Calculations on Y₃ONSe₂ (space group #12) with DFT (r2SCAN) yield a mass per unit volume of 5.19 g cm⁻³, a decomposition energy (negative if stable) of 2 meV per atom and a cohesive energy per atom of 6.16 eV per atom.
With a learned potential, on a structure that the potential relaxed and DFT didn't, we obtain for Nb₂GeB₂ (space group #65) a V_MLIP (MLIP-relaxed geometry, not DFT-relaxed) of 11.97 Å³ per atom, a formation energy from a machine-learning potential on its own relaxed structure without DFT relaxation of -0.463 eV per atom and a machine-learned force field energy above the hull of competing phases (MLFF-optimised geometry, not optimised by DFT) of 241 meV per atom.
Calculations on Ba(ClO₂)₂ (space group #44) with DFT (r2SCAN) yield a mass per unit volume of 3.47 g cm⁻³, a decomposition energy (negative if stable) of 458 meV per atom and a cohesive energy per atom of 3.11 eV per atom.
Calculations on S₃O₈ (space group #1) with r²SCAN+rVV10 yield a mass per unit volume of 2.13 g cm⁻³, a decomposition energy (negative if stable) of 52 meV per atom and a cohesive energy per atom of 4.00 eV per atom.
Calculations on Y₄PtAg₃ (space group #229) (wavelength: 633, thickness: 10) with DFT (PBEsol) yield a chroma C* of 18, a planar-surface αs of 40 %, a daylight transmission through a film of thickness 10 nm of 49 % and a spectral width of the hyperbolic region of 0.00 eV.
Calculations on BiCl (space group #12) with r²SCAN with spin-orbit coupling yield a VB-edge spin splitting Δv from r2SCAN of 0.000 meV, an αR (VBM, r2SCAN) of 0.00 eV Å, a CBM spin splitting (r2SCAN) of 0.000 meV, a r²SCAN conduction-band-edge Rashba constant of 0.00 eV Å and a valley splitting at the valence band maximum (r2SCAN) of 0.000 meV.
With r²SCAN+rVV10, we obtain for Cs2BrCl5 (space group Pmc21) a ΔEf of -1.33 eV per atom.
Calculations on TaIn₅S₂ (space group #187) with DFT (r2SCAN) yield a ΔEf of -0.49 eV per atom.
Calculations on LaBeB (space group P-6m2) with DFT (r2SCAN) yield a net spin moment of 0.05 μB/atom.
Calculations on K₂NbO₃(OH) (space group #4) with DFT (r2SCAN) yield a mass per unit volume of 3.69 g cm⁻³, a decomposition energy (negative if stable) of -11 meV per atom and a cohesive energy per atom of 5.02 eV per atom.
With rev-vdW-DF2, we obtain for Ga₂AsSeBr (space group #36) a mass per unit volume of 4.71 g cm⁻³ and a decomposition energy (negative if stable) of 16 meV per atom.
With DFT (r2SCAN), we obtain for TaMo (space group #65) a net spin moment of 0.00 μB/atom.
Calculations on CsHgBr₃ (space group #152) with r²SCAN+rVV10 yield a net spin moment of 0.00 μB/atom.
Calculations on BaCu₅AgP₂ (space group #123) with r²SCAN+rVV10 yield a calculated band-gap energy of 0.00 eV.
With hybrid DFT (HSE06), we obtain for Ba₂HfPoO₆ (space group #148) a volume of 15.7 Å³ per atom.
With r²SCAN+D3, we obtain for PbFCl-type BaHCl a net spin moment of 0.00 μB/atom.
With DFT (PBEsol), we obtain for NaGaS₂ (space group #122) a mass per unit volume of 2.89 g cm⁻³.
With an independent-particle absorption spectrum (r²SCAN+rVV10, shifted to HSE06's gap), we obtain for Na₂SnO₂ (space group #19) a refractive-index anisotropy at 589 nm of 0.197, a n(589 nm) of 2.15 and a calculated energy of the absorption threshold above the fundamental gap of 0.05 eV.
With DFT (r2SCAN), we obtain for KSnO2F (space group Pmma) a volume of 13.8 Å³ per atom.
Calculations on MnZnB4 (space group Pbam) with a learned potential, quasi-harmonic to first order, on a structure that the potential relaxed and DFT didn't yield an αc (300 K, MLIP) of 10.3 10⁻⁶/K.
With r²SCAN+D4, we obtain for Al(SH)S (space group #6) a net spin moment of 0.00 μB/atom.
With r²SCAN+rVV10, we obtain for Al4As2O9 (space group Pbam) a ΔEf of -2.68 eV per atom.
Calculations on Sc₄Se₄S (space group #12) with DFT (r2SCAN) yield a spectral width of the hyperbolic region of 0.00 eV, a chroma C* of 16, a lightness in CIE L*a*b* colour space of 51, an a* value of -6, a b* of -15 and a minimum plasma energy over polarizations of 2.58 eV.
With DFT (r2SCAN), we obtain for RbNaSiO₃ (space group #41) a hydrostatic piezoelectric charge coefficient of 6.0 pC/N, a minimum principal piezoelectric strain coefficient for a field along the polar axis of -2.8 pC/N, a highest piezoelectric charge constant in shear of 10.4 pC/N and a k²_max (thickness-shear mode) of 2.8 %.